First-principles data

MACE-MPA-0 (machine-learned potential) run on BC2P in P2221 finished: arithmetic mean of the Voigt and Reuss shear moduli = 107.3 GPa, modulus of elasticity (Hill average) = 264.3 GPa